Calculated properties

* Ti2CF2 MXene, neutral C vacancy, supercell size: 35 atoms: rVV10 near-Fermi-level density of states (DOS, window half-width ≈ 0.4 eV) 0.471 states/eV per atom
* ScIrSn (space group P4/nmm): rev-vdW-DF2 near-Fermi-level density of states (DOS, window half-width ≈ 0.4 eV) 0.385 states/eV per atom
* Sr2Ru3O8 (space group C2/m): r²SCAN+rVV10 near-Fermi-level density of states (DOS, window half-width ≈ 0.4 eV) 0.281 states/eV per atom, spin polarization ratio near the Fermi energy -89.40 %, maximum atom-resolved spin moment 1.307 μB
* Fe3Ir8 (space group C2/m): HISS near-Fermi-level density of states (DOS, window half-width ≈ 0.4 eV) 0.424 states/eV per atom, spin polarization ratio near the Fermi energy 5.63 %, maximum atom-resolved spin moment 3.593 μB
* L12 TaRh3 (space group Pm-3m): r2SCAN near-Fermi-level density of states (DOS, window half-width ≈ 0.4 eV) 0.559 states/eV per atom
* FeCoP4 (space group P2/m): HISS near-Fermi-level density of states (DOS, window half-width ≈ 0.4 eV) 0.070 states/eV per atom, spin polarization ratio near the Fermi energy 49.36 %, maximum atom-resolved spin moment 0.725 μB
* La2NiSb (space group Pnma): PBEsol near-Fermi-level density of states (DOS, window half-width ≈ 0.4 eV) 0.831 states/eV per atom, arithmetic mean of the Voigt and Reuss shear moduli 27.28 GPa, Hill-averaged Young's modulus 71.19 GPa, ν_H 0.305, longitudinal acoustic velocity (polycrystalline average) 3.681 km/s, polycrystalline transverse sound velocity 1.950 km/s
* CsCl-type TiRu, Fe substitutional on Ti, on 1 of 16 sublattice sites: PBEsol near-Fermi-level density of states (DOS, window half-width ≈ 0.4 eV) 0.353 states/eV per atom, spin polarization ratio near the Fermi energy 1.71 %, M_tot per cell 4.311 μB, maximum atom-resolved spin moment 3.158 μB